Simulation summary

ScLuLa2O6 (P-6m2) by PBEsol → conduction-band effective mass 0.51 mₑ